When V_Nb⁰ in orthorhombic potassium niobate (in-plane strain: -1% biaxial, plane: (100), cell size: 30 atoms, μi = μi(pure element)) is calculated with MACE-MPA-0 (machine-learned potential), the defect formation enthalpy ΔHf is 12.54 eV.
We ran GGA-PBE on V_Zn⁰ (site 2 of 4) in MgZn2O3 (Cm, monoclinic) (36-atom supercell, referenced to the pure elements) and found that its defect formation enthalpy ΔHf is 5.53 eV.
We ran PW91 on a neutral La vacancy (18-fold site) in Mg17La2 (P63/mmc) (38-atom cell, La-rich) (remark: doubtful: it includes the strain energy of another functional's geometry) and found that its defect formation enthalpy ΔHf is 2.55 eV.
When a neutral Ga vacancy (next to 4 As) in Ga2Al2As3Sb (R3m) (32-atom cell, from the pure elements) is calculated with DFT-LDA (remark: doubtful: it includes the strain energy of another functional's geometry), the defect formation enthalpy ΔHf is 3.02 eV.